Simulation summary

1. Ru(0001), with a quarter layer of O in hcp hollows (2×2), surface Ru atom (bonded to 9 Ru, and to As of the adsorbate; 1.2 Å below the adsorbate-free surface's top heavy atom) beside intact adsorbed AsH3, coverage 0.99 per nm²: r²SCAN ΔSCF on r²SCAN+rVV10 geometries (remark: its lab check passed, but had no case like this; at best metastable, as a reacted form is lower) Ru 3d5/2 XPS peak position on a Fermi-referenced binding-energy scale calibrated with one measured line 279.64 eV, Ru 3d5/2 core-level shift with respect to the substrate line -0.36 eV, Ru 3d5/2 BE shift from the substrate line (initial-state part only) -0.40 eV, final-state (screening) contribution to the Ru 3d5/2 binding energy shift from the substrate line 0.04 eV